Computed values

Zr3Ga2 (P4/mbm), (100) surface, ending in half a plane of Zr over Ga by r²SCAN => moment within spheres of topmost atoms (Zr) 0.73 μB
BaMoOF4 (110) (Pbcm), F termination above Ba by r2SCAN+U => moment within spheres of topmost atoms (Mo) 1.07 μB
orthorhombic BiCrO3 (001), 2 O termination above O by r2SCAN+U => moment within spheres of topmost atoms (Cr) 2.27 μB
NpCl4 (100) (I4_1/amd), Cl termination above NpCl2 by r2SCAN+rVV10 => moment within spheres of topmost atoms (Np) 2.80 μB
CoCrF5 (010) (Immm), F termination above CoCrF3 by r2SCAN+U => moment within spheres of topmost atoms (Co) 2.62 μB, moment within spheres of topmost atoms (Cr) 2.34 μB
Fe5Ga2Si (100) (I4/mmm), Fe5Ga2Si termination above Fe5Ga2Si by r²SCAN => moment within spheres of topmost atoms (Fe) 2.83 μB
La3FeAlS7 (11-20) (P6_3), La termination above La by r²SCAN => moment within spheres of topmost atoms (Fe) 3.27 μB
CoGeO3 (001) (C2/c), O termination above O, O and Ge by r2SCAN+U => moment within spheres of topmost atoms (Co) 2.51 μB
alpha-BiFeO3 (11-20), O termination above O and O by r2SCAN+U => moment within spheres of topmost atoms (Fe) 3.73 μB
Cr(BF4)2 (11-1) (C2/c), F termination above B by r2SCAN+U => moment within spheres of topmost atoms (Cr) 3.16 μB
Rb3Cr(OH)6 (R-3c), (11-20) surface, ending in 2 Rb over 2 O by r2SCAN+U => moment within spheres of topmost atoms (Cr) 2.48 μB
ScFe6Ge6 (P6/mmm), (10-11) surface, ending in 2 Ge over 3 Fe by r²SCAN => moment within spheres of topmost atoms (Fe) 2.81 μB
BaIrF6 (11-20) (R-3), F termination above F, F and BaIr by r²SCAN => moment within spheres of topmost atoms (Ir) 0.50 μB
inverse spinel NiAl2O4 (001) (P4_122), half a layer of Al termination above NiAlO4 by r2SCAN+U => moment within spheres of topmost atoms (Ni) 1.63 μB
Ba2La2NiTe2O12 (R-3), (10-17) surface, ending in O over O, half a plane of Ni, BaLa, TeO, O and O by r2SCAN+U => moment within spheres of topmost atoms (Ni) 1.50 μB
RbGdSe2 (0001) (R-3m), half a layer of Rb termination above Se by r2SCAN+rVV10 => moment within spheres of topmost atoms (Gd) 6.99 μB
Sr2RhIrO6 (010) (C2/m), Sr2RhIrO6 termination above Sr2RhIrO6 by r²SCAN => moment within spheres of topmost atoms (Rh) 0.66 μB, moment within spheres of topmost atoms (Ir) 0.33 μB
Mn5GeB2 (I4/mcm), (101) surface, ending in half a plane of Mn over Mn and B by r²SCAN => moment within spheres of topmost atoms (Mn) 3.96 μB
MnF3 (100) (C2/c), half a layer of F termination above F and Mn by r2SCAN+U => moment within spheres of topmost atoms (Mn) 3.23 μB
Ca4RuO6 (11-20) (R-3c), Ca2O2 termination above Ca by r²SCAN => moment within spheres of topmost atoms (Ru) 1.04 μB
LaCrS3 (001) (Pnma), S termination above La by r²SCAN => moment within spheres of topmost atoms (Cr) 2.75 μB
VCo2Ni (R-3m), (10-11) surface, ending in half a plane of Ni over 2 Co by r²SCAN => moment within spheres of topmost atoms (Co) 1.68 μB, moment within spheres of topmost atoms (V) 1.49 μB
BaMo2(P2O7)2 (010) (C2/c), 2 O (out of 6 O) termination above half a layer of Ba, 2 P, 4 O (out of 6 O) and 2 O by r2SCAN+U => moment within spheres of topmost atoms (Mo) 1.72 μB
CH3CoNa3O7P2 (100) (P2_1/m), O (out of PO) termination above 2 H, C, P (out of PO) and Na by r2SCAN+rVV10 => moment within spheres of topmost atoms (Co) 2.53 μB